Calculated properties

According to evGW0@r2SCAN, RbCuAg2Se2 [C2/m] has a calculated smallest direct gap of 2.987 eV.

At the PBEsol level, ordered Cd0.5Hg0.25Zn0.25S [Pm] (+3% biaxial strain in the (001) plane, other dimensions held) shows a calculated smallest direct gap of 0.571 eV.